First-principles data

With r2SCAN, we obtain for NiSrN (P4/mmm) a magnetic moment per atom of 0.00 Bohr magnetons per atom.

With r2SCAN, we obtain for KCu₂S₂O₁₀H₂ (C2/m) a magnetic moment per atom of 0.06 Bohr magnetons per atom.

Calculations on rock-salt NbC (Fm-3m) with r2SCAN0 yield a magnetic moment per atom of 0.00 Bohr magnetons per atom.

Calculations on ZrCl₃ (P6₃/mcm) with r2SCAN (remark: in its own antiferromagnetic order) yield a magnetic moment per atom of 0.00 Bohr magnetons per atom.

With r2SCAN+D3, we obtain for zircon-type YbPO₄ a magnetic moment per atom of 0.17 Bohr magnetons per atom.

With r2SCAN, we obtain for Cs₂PoF₇ (C2/c) a magnetic moment per atom of 0.00 Bohr magnetons per atom.

With r2SCAN+U, we obtain for Cu₂F₃ (P1̄) a magnetic moment per atom of 0.20 Bohr magnetons per atom.

With r2SCAN+rVV10, we obtain for La₄SbP₂ (Cmcm) a magnetic moment per atom of 0.00 Bohr magnetons per atom.

With r2SCAN, we obtain for Sr2Zn (I4/mmm) a magnetic moment per atom of 0.00 Bohr magnetons per atom.

Calculations on Ba8Au4Zn (C2/m) with r2SCAN yield a magnetic moment per atom of 0.03 Bohr magnetons per atom.

Calculations on α-IrLi₂O₃ (C2/m) with rVV10 yield a magnetic moment per atom of 0.00 Bohr magnetons per atom.

With r2SCAN, we obtain for Ba5Au2Sb (I4/mcm) a magnetic moment per atom of 0.03 Bohr magnetons per atom.

Calculations on Cs8Br4Cl3 (C2/m) with r2SCAN+rVV10 yield a magnetic moment per atom of 0.00 Bohr magnetons per atom.

With revPBE, we obtain for CoFe2O4 (Imma) a magnetic moment per atom of 0.43 Bohr magnetons per atom. In experiments on CoFe2O4 (spinel, Fd-3m), the saturation moment per atom is 0.529 μB.

Calculations on Ca2PtSb2 (C2/m) with r2SCAN+rVV10 yield a magnetic moment per atom of 0.00 Bohr magnetons per atom.

With r2SCAN+rVV10, we obtain for PbCs₅S₄ (Pmmn) a magnetic moment per atom of 0.00 Bohr magnetons per atom.

With r2SCAN+U+rVV10, we obtain for FeO₃ (C2/m) a magnetic moment per atom of 0.00 Bohr magnetons per atom.

Calculations on Ti₈BaO₁₆ (I4̄) with r2SCAN+U yield a magnetic moment per atom of 0.00 Bohr magnetons per atom.

Calculations on AlY₅Ge₂ (I4/mcm) with r2SCAN yield a magnetic moment per atom of 0.00 Bohr magnetons per atom.

With r2SCAN, we obtain for AgMgSr₄ (P2₁/m) a magnetic moment per atom of 0.04 Bohr magnetons per atom.

With r2SCAN, we obtain for Ba8PdP2 (C2/m) a magnetic moment per atom of 0.00 Bohr magnetons per atom.

With r2SCAN+rVV10, we obtain for K2Pu2HfSe6 (C2/m) a magnetic moment per atom of 0.00 Bohr magnetons per atom.

With r2SCAN, we obtain for IrSnCaO₆ (P3̄1c) a magnetic moment per atom of 0.00 Bohr magnetons per atom.

Calculations on La3BCCl3 (P-1) with r2SCAN yield a magnetic moment per atom of 0.00 Bohr magnetons per atom.

With r2SCAN+rVV10, we obtain for BaRhSi (P4/nmm) a magnetic moment per atom of 0.00 Bohr magnetons per atom.

With r2SCAN, we obtain for NaCl₂F₈ (C2/c) a magnetic moment per atom of 0.00 Bohr magnetons per atom.

Calculations on α-Y with B3LYP yield a magnetic moment per atom of 0.62 Bohr magnetons per atom.

Calculations on AuSrBa (I4mm) with r2SCAN+rVV10 yield a magnetic moment per atom of 0.00 Bohr magnetons per atom.

Calculations on Ca₅Si₂Sb (I4/mcm) with r2SCAN yield a magnetic moment per atom of 0.00 Bohr magnetons per atom.

With r2SCAN, we obtain for In₂ZnCa₈ (Immm) a magnetic moment per atom of 0.00 Bohr magnetons per atom.

Calculations on In₂AgBa₄ (I4/mmm) with r2SCAN yield a magnetic moment per atom of 0.00 Bohr magnetons per atom.

With r2SCAN+rVV10, we obtain for CeScH2Br4 (P-6m2) a magnetic moment per atom of 0.12 Bohr magnetons per atom.